r²SCAN+rVV10 gives one N2 molecule on free-standing monolayer h-BN with a 13-atom hole (the three rings about one B) whose 9 rim atoms each carry one H (in its physisorption well) a greatest distance by which a membrane atom is displaced of 0.10 Å and a total magnetic moment μ_tot (spin contribution) of 0.00 μB. r²SCAN+rVV10 gives a single H2 molecule on free-standing pristine H-phase MoS2 monolayer (at the transition state for passing through) (remark: the gas bonds to the opening on its way, and may stay there; the molecule splits and forms again on the way) a greatest distance by which a membrane atom is displaced of 0.19 Å, a distortion energy of the sheet of 1.04 eV and a total magnetic moment μ_tot (spin contribution) of 2 μB.